Simulation summary

Au [No. 225], freestanding 0.71-nm-thick (111)-oriented thin film, 3 atomic layers thick, top surface covered by an ordered fluorine overlayer at 6.8 atoms nm⁻²
functional: RPBE on rescaled r2SCAN geometries
remark: not checked against measurements
fluorine adsorption energy ΔE_ads per adatom (referenced to ½ F2, negative if favorable, without zero-point correction): -1.41 eV

Ru [No. 194], freestanding 1.17-nm-thick (10-10)-oriented thin film, 10 atomic layers thick, both surfaces Ru-terminated and cut 0.78 Å above the subsurface layer, top surface covered by an ordered F overlayer of 8.7 atoms nm⁻²
functional: PBEsol on rescaled r2SCAN geometries
remark: not checked against measurements
fluorine adsorption energy ΔE_ads per adatom (referenced to ½ F2, negative if favorable, without zero-point correction): -3.12 eV

ScAl3 [No. 221], freestanding 1.3-nm-thick (110)-oriented thin film, 9-atomic-layer slab, Al termination on both surfaces, ordered F overlayer adsorbed on the upper one at a coverage of 4.2 atoms/nm²
functional: PBEsol on rescaled r2SCAN geometries
remark: not checked against measurements
fluorine adsorption energy ΔE_ads per adatom (referenced to ½ F2, negative if favorable, without zero-point correction): -4.52 eV